First-principles data

r²SCAN run on NiAl in Pm-3m, Sn on Al's site finished: relaxation volume (216-site supercell) = 7.7 Å³, distance from the defect atom to the nearest Ni atom = 2.56 Å, Bader charge of the Sn defect atom = 0.07 e
r2SCAN+rVV10 with PBEsol's Born charges and ε∞ run on anatase-phase TiO2 in which zirconium replaces 1 of the titanium atoms in 16 formula units, stress-free, space group P-4m2, the ideal anatase cell's axes a ≤ b, single domain at 0 K and fixed strain (remark: this method missed its lab check) finished: permittivity between fields of ±1 MV/cm (along b) = 62.5, polarization induced by 1 MV/cm (along b) = 5.44 μC/cm², energy density stored at 1 MV/cm (along b) = 2.70 J/cm³
r²SCAN run on amorphous In-Ga-Zn oxide (In:Ga:Zn = 1:3:2), O atom (bonded to 2 Ga and 1 Zn; 3.01 Å from the defect) at an O vacancy holding one H (charge -1; as H on metal; the missing O was bonded to 1 In, 1 Ga and 1 Zn; nearest metals Zn at 1.8 Å, In at 2.3 Å, Ga at 2.8 Å, Zn at 3.2 Å and Ga at 3.5 Å) (remark: not checked against measurements; a learned potential made the glass; metals trap two of the electrons, and in HSE06 such forms are almost never as stable as charge +1; includes a lasting rearrangement of the glass; without the cell's charged background, about 0.2 eV higher per unit of positive charge; with the core hole its sign may differ) finished: initial-state O 1s binding-energy shift (relative to its element's mean in the defect-free film) = 0.28 eV, initial-state O 1s binding-energy shift (relative to the same atom without the defect) = 0.04 eV
LAK on r2SCAN geometries run on amorphous In-Ga-Zn-O (In:Ga:Zn = 2:3:1), 12 Zn atoms, pristine structure from quench run 2 (remark: such values missed their lab check; a learned potential made the glass) finished: mean size of the quadrupole coupling C_Q of ⁶⁷Zn (over all) = 22.1 MHz, mean size of the quadrupole coupling C_Q of ⁶⁷Zn (over the 9 bonded to 4 O) = 20.7 MHz, mean size of the quadrupole coupling C_Q of ⁶⁷Zn (over the 3 bonded to 5 O) = 26.4 MHz
LAK on r2SCAN geometries run on amorphous In-Ga-Zn oxide (In:Ga:Zn = 2:1:2), O atom (bonded to 2 Ga and 1 Zn; to 1 In and 2 Ga without the defect; 3.18 Å from the defect) at an O vacancy holding one H (charge -1; as H on metal; the missing O was bonded to 2 In and 2 Zn; nearest metals In at 2.2 Å, In at 2.2 Å, Zn at 2.5 Å, Zn at 2.9 Å and Zn at 3.0 Å) (remark: such values missed their lab check; a learned potential made the glass; it may ionize in a larger cell; metals trap two of the electrons, and in HSE06 such forms are almost never as stable as charge +1; includes a lasting rearrangement of the glass) finished: quadrupole coupling C_Q of ¹⁷O = 4.05 MHz
r²SCAN run on amorphous In-Ga-Zn-O (In:Ga:Zn = 3:1:2), In atom (bonded to 7 O; 3.87 Å from the defect) at an O vacancy (charge +2; the missing O was bonded to 2 In and 2 Zn; nearest metals Zn at 1.9 Å, In at 2.2 Å, In at 2.3 Å, Zn at 2.5 Å and In at 3.6 Å) (remark: not checked against measurements; a learned potential made the glass; without the cell's charged background, about 0.2 eV higher per unit of positive charge; with the core hole its sign may differ) finished: initial-state In 1s binding-energy shift (relative to its element's mean in the defect-free film) = 0.09 eV, initial-state In 1s binding-energy shift (relative to the same atom without the defect) = 0.22 eV
r2SCAN+rVV10 run on hydrogenated amorphous silicon carbonitride (SiCN:H) with 39% H (modelled as Si36N22C28H54), reaction Si-N + H2 → Si-H + H-N of one molecule with one Si-N bond, at one 1.79 Å bond picked for a low transition state, with the attacked Si bonded to 1 N and 3 C, and the leaving N to 3 Si at angles of 106° and 115° to the bond, with the molecule beside it, before it reacts (remark: the glass is a bond-switching model) finished: Bader charge of the attacked Si = 2.86 e, Bader charge of the leaving N = -2.30 e, Bader charge of the molecule's attacking H = -0.01 e, Bader charge of the transferred H = 0.01 e
HSE06 run on quartz (silica) in P3221, fluorine–vacancy defect pair (F_O–V_Si), charge -2, spin 1/2, about C1 symmetry, nucleus: O with 1 Si at 1.60 Å, with the most spin (remark: HSE06, which gave the structure, may spread the hole too far) finished: net p spin on the atom (in its PAW sphere) = 0.527 electrons
r²SCAN run on Al3Zr in I4/mmm, Al vacancy, D023 structure (remark: this method missed its lab check on diffusion in compounds) finished: migration barrier (in the basal plane) = 1.02 eV, activation energy of diffusion, formation plus migration (in the basal plane, stoichiometric crystal at 300 °C) = 2.58 eV, migration barrier counted from the lowest metastable state on its path (in the basal plane) = 0.87 eV, migration barrier (along c) = 1.20 eV, activation energy of diffusion, formation plus migration (along c, stoichiometric crystal at 300 °C) = 2.76 eV
RPBE on r2SCAN geometries run on tantalum hemicarbide (Ta2C) in P-3m1, silicon diffusing by the vacancy mechanism, substitutional on the Ta site, paired with a Ta vacancy, chemical potentials limited by the elemental phases or spontaneous vacancy formation, competing compounds neglected (remark: the same calculation in r2SCAN missed its lab check; diffusion in real samples may be far faster) finished: activation energy of diffusion with equilibrium vacancies (Ta-rich) = 7.66 eV, activation energy of diffusion with equilibrium vacancies (C-rich) = 6.67 eV
HSE06 run on an O vacancy in amorphous InGaZnO4 (cooled at 270 K/ps), mean over 3 sites with 2 In + 2 Zn around the O site (remark: a learned potential made the glass; not checked against measurements; the RPA puts such levels lower in energy; some of its traps are shallow in r2SCAN, and may ionise in a larger cell) finished: transition level below conduction band (+2/0) = -0.04 eV, transition level below conduction band (+2/0, with both charges kept at one site) = 0.20 eV
PBEsol run on anatase TiO2 with 1 Sb for Ti and 1 N for O in 8 formula units, lowest arrangement found, stress-free (remark: the same calculation in r2SCAN+rVV10 missed its lab check; these methods wrongly put other TiO2 phases below rutile) finished: energy relative to the rutile phase = -23.6 meV per formula unit